Computed values

We ran DFT-r2SCAN on a neutral Ca vacancy in CaMoO4 [I41/amd] (48-atom cell) and found that its net spin moment of the cell is 2 μB and its largest spin moment on one atom is 0.300 μB.
We ran DFT-PBEsol on a manganese atom occupying an indium lattice site (Mn_In) in InAs (with 12.5% manganese) and found that its net spin moment of the cell is 4 μB and its largest spin moment on one atom is 3.615 μB.
We ran HSEsol on a molybdenum atom occupying a bismuth lattice site (Mo_Bi) (next to 4 Se and 2 Te) in monoclinic Bi₃TeSe₃ [P2₁/m, monoclinic] (substitution level 1/12) and found that its net spin moment of the cell is 3.79 μB and its largest spin moment on one atom is 2.566 μB.
When a bismuth atom occupying a selenium lattice site (Bi_Se) (next to 3 Ba, 1 Ca and 2 Sn) in monoclinic Ba₂CaSnSe₄ [P2/m, monoclinic] (substitution level 1/16) is calculated with DFT-r2SCAN, the net spin moment of the cell is 1 μB and the largest spin moment on one atom is 0.239 μB.
When a neutral missing aluminum atom (v_Al) (site 4 of 5) in rhombohedral Ga₂Al₅As₄Sb₃ [R3m, rhombohedral] (42-atom supercell) is calculated with HSE12 (remark: doubtful: the moment doesn't fit the electron count, so bands are partly filled on this k-mesh), the net spin moment of the cell is 2 μB and the largest spin moment on one atom is 0.294 μB.
We ran DFT (LDA) on a neutral Ca vacancy in Ca6HfS8 [Fm-3m] (30-atom cell) (remark: doubtful) and found that its net spin moment of the cell is 0.184 μB and its largest spin moment on one atom is 0.015 μB.
We ran LDA+U on a silver atom occupying a tin lattice site (Ag_Sn) in orthorhombic Sr₃Sn₂O₇ [Cmcm, orthorhombic] (substitution level 1/8) and found that its net spin moment of the cell is 0.985 μB and its largest spin moment on one atom is 0.298 μB.
We ran DFT-HSE06 on a bromine atom occupying a sulfur lattice site (Br_S) (site 3 of 3) in hexagonal La₃TiAlS₇ [P6₃, hexagonal] (substitution level 1/14) and found that its net spin moment of the cell is 5 μB and its largest spin moment on one atom is 1.625 μB.